r2SCAN+rVV10 on rescaled rev-vdW-DF2 geometries run on C in place of one Rh atom 0.5 Å below the Si-terminated MnP-type RhSi(011) surface, axes b < a < c, C relaxes off the site (remark: the same calculation in rev-vdW-DF2 missed its lab check on pure metals; reference state: a whole plane shifted sideways, so it may depend on the slab's size) finished: segregation energy (from the like site 3.3 Å deep, negative if this site is favored) = -0.13 eV
r2SCAN run on amorphous In-Ga-Zn-O (In:Ga:Zn = 4:2:3), O atom (bonded to 2 In and 1 Zn; 2.76 Å from the defect) at an O vacancy holding two H (charge +2; as one H on metal and a hydroxyl; the missing O was bonded to 4 In; nearest metals In at 2.1 Å, In at 2.3 Å, In at 2.6 Å, In at 2.6 Å and In at 3.3 Å) (remark: such values missed their lab check; a learned potential made the glass) finished: quadrupole coupling C_Q of ¹⁷O = 5.09 MHz, field-gradient asymmetry η = 0.26
PBE0-D3(BJ)//ωB97X-D3(BJ) run on the gas-phase ion-pair formation e⁻ + WEtF5 → WF5⁻ + C2H5⁺ + e⁻ (remark: not checked against measurements) finished: thermochemical threshold energy at 0 K = 7.83 eV
ωB97M-V//PBE0-D3(BJ) run on gas-phase reaction Cd(OMe)2 → Cd(OMe) + OMe (remark: not checked against measurements) finished: bond dissociation enthalpy at 298 K = 271.2 kJ/mol, Gibbs energy of reaction at 298 K and 1 bar = 223 kJ/mol, Gibbs energy of reaction at 500 K and 1 bar = 188 kJ/mol, Gibbs energy of reaction at 700 K and 1 bar = 154 kJ/mol
scalar-relativistic LDA run on isolated system of one neutral zinc atom and one neutral barium atom, lowest electronic state found, spin-unrestricted (remark: unlike r2SCAN's) finished: net number of unpaired spins (0.3 Å apart) = 2, net number of unpaired spins (0.35 Å apart) = 2, net number of unpaired spins (0.4 Å apart) = 2, net number of unpaired spins (0.6 Å apart) = 2, net number of unpaired spins (3 Å apart) = 0.00, net number of unpaired spins (3.25 Å apart) = 0.00
r2SCAN run on tetragonal dinickel boride (Ni2B) (I4/mcm), r2SCAN structure finished: ballistic conductance per area (across the (001) plane) = 1.10 ×10¹⁵ S/m², ballistic conductance per area (across the (100) plane) = 0.818 ×10¹⁵ S/m², ballistic conductance per area (across the (110) plane) = 0.881 ×10¹⁵ S/m², ballistic conductance per area (across the (101) plane) = 1.04 ×10¹⁵ S/m², ballistic conductance per area (across the (111) plane) = 1.02 ×10¹⁵ S/m²
TASK on r2SCAN geometries run on 3C-SiC (F-43m) with P on 6.25% of the C sites (3.0×10²¹ cm⁻³), periodic array of neutral dopants, at the undoped r2SCAN lattice, no spin-orbit coupling (remark: not checked against measurements) finished: shift of the valence band edge on doping (aligned at the host's cores) = 0.019 eV, spectral weight kept by the valence band edge = 94 %, share of the valence band edge on P = 9.9 %, shift of the conduction band edge on doping (aligned at the host's cores) = -0.266 eV, spectral weight kept by the conduction band edge = 99 %, share of the conduction band edge on P = 5.6 %
binary-encounter-Bethe (BEB) theory on Hartree-Fock orbitals with an ωB97M-V threshold run on gaseous Sc(OMe), name: methoxoscandium (remark: not checked against measurements; its ionization threshold is unsure; Hartree-Fock's electronic state may differ from DFT's) finished: peak total electron-impact ionization cross section = 9.50 Å², electron energy at the peak of the ionization cross section = 60 eV
r2SCAN+rVV10 with HSE06 band edges run on 1T-hafnium disulfide (P-3m1), chromium substituting for hafnium (Cr_Hf), with the pure elements as reservoirs (remark: not checked against measurements) finished: formation energy with Fermi level in mid gap = 3.01 eV, most stable charge with Fermi level in mid gap = -1 e
transition-state theory on rev-vdW-DF2//r2SCAN+rVV10 run on clean TiN(100), octylphosphonic acid adsorbed, 1.78 nm² cell (remark: not checked against measurements; crowded by its periodic images; the adsorbed molecule has all but reacted) finished: Arrhenius activation energy of molecular desorption (250 °C) = 1.74 eV, log10 of the rate constant of molecular desorption in s⁻¹ (150 °C) = 2.1, log10 of the rate constant of molecular desorption in s⁻¹ (250 °C) = 6.1, log10 of the rate constant of molecular desorption in s⁻¹ (350 °C) = 8.8, log10 of the rate constant of molecular desorption in s⁻¹ (450 °C) = 10.7
PBEsol run on scandium trialuminide (Al3Sc), densely packed step exposing a triangular microfacet (step B) on the (111) facet, L12 structure, unreconstructed, one layer high, from the vicinal (332) surface with terraces 13.3 Å wide, second lowest-energy edge termination in PBEsol at midway chemical potentials, whose least coordinated atom is Sc with 7 neighbours, with 0.33 more Sc atoms per period than the crystal and its terraces would have (remark: the same calculation in r2SCAN+rVV10 missed its lab check) finished: step formation energy per period (chemical potentials midway between the pure elements' limits) = 614 meV, step formation energy per length (chemical potentials midway between the pure elements' limits) = 106.6 meV/Å, step formation energy per period (Al-rich, at pure Al's chemical potential) = 928 meV, step formation energy per period (Sc-rich, at pure Sc's chemical potential) = 301 meV
r2SCAN on HSE06 geometries run on β-silicon nitride (P6_3/m), silicon-on-nitrogen antisite defect (Si_N), charge 0, spin 1/2, on the N site with 3 Si at a mean 1.73 Å, about C3h symmetry, nucleus: Si with 3 Si at 2.12 Å, part of the defect and with the most spin (remark: this charge is never the stable one; the isotropic part lacks core polarization) finished: isotropic ²⁹Si hyperfine coupling a = -109 MHz, axial ²⁹Si hyperfine coupling b (A∥ = a + 2b) = -81.2 MHz
r2SCAN on HSE06 geometries run on HfSiO4 (I41/amd), N on O's site, charge +2, spin 1/2, about C1 symmetry, nucleus: O with 1 N at 1.41 Å, 1 Si at 1.77 Å and 2 Hf at 2.46 to 2.49 Å, 1.41 Å from the atom with the most spin (remark: a lower, rearranged state exists) finished: quadrupole coupling eQVzz/h of ¹⁷O = -12.9 MHz, net spin on the atom (in its Voronoi cell) = 0.068 electrons
ωB97M-V//ωB97X-D3(BJ) run on gas-phase dissociative ionization e⁻ + V(OMe)2 → V(OMe) + OCH3⁺ (rearranged) + 2 e⁻ (remark: not checked against measurements) finished: thermochemical threshold energy at 0 K = 11.90 eV
transition-state theory on r2SCAN+rVV10 run on W (110), bare, MoO2Cl2 adsorbed on a full inhibitor layer of butylphosphonic acid (bound by BuPO3H2 → PC4H10O3* + ½ H2; 5.4 per nm²), less one molecule per cell,, 1.48 nm² cell, gas at 10 Pa (remark: not checked against measurements; it binds more strongly between the inhibitors; the adsorbed precursor is ionized, so this holds only at about one per cell; the reference layer relaxed to a lower form; with estimated vibrations) finished: log10 of the equilibrium fractional coverage by the intact molecule, ignoring reactions (400 °C) = -2.2
HSE06 run on cubic Y2O3 (Ia-3), interstitial Au (remark: the guest may have taken a host atom's site) finished: distance from the Au atom to its nearest neighbour, O (charge -1) = 2.34 Å